| Formula | Space group | Theory | Calculated band gap [eV] |
|---|---|---|---|
| Ta2Au2In | I4/mmm | vdW-DF-cx | 0.00 |
| CoSn4 | Ccce | N12-SX | 0.00 |